We ran DFT (PBEsol) on AgGeSb (space group F-43m, cubic) (remark: without LO-TO splitting) and found that its highest zone-center phonon is 132 cm⁻¹. We ran TM on Al2BiSbTe4 (space group P2/m) (remark: doubtful: it relaxed to a cell whose proportions differ from the given one's by over 8%) and found that its density of states within about 0.2 eV of the Fermi level is 0.446 states/eV per atom. We ran r2SCAN+D3(BJ) on MgSc2GeN4 (space group I-42m) and found that its volume is 13.0 Å³ per atom. When MgCdO2 (space group I-42d) is calculated with r2SCAN50, the calculated smallest direct gap is 5.742 eV. We ran r2SCAN+D3(BJ) on K₄Sb₂Zn (space group R-3m, rhombohedral) and found that its static dielectric constant is 7.5. When Ca2AgIn (space group P4/mmm) is calculated with r2SCAN meta-GGA, the density of states within about 0.2 eV of the Fermi level is 0.613 states/eV per atom. We ran r2SCAN meta-GGA on AgCaH₆Rh (space group F-43m, cubic) (+0.75% strain applied along the [001] axis) and found that its static dielectric constant is 10.8. We ran DFT-LDA on Cs₂HfSe₃ (space group Cmcm, orthorhombic) and found that its calculated band gap is 1.48 eV.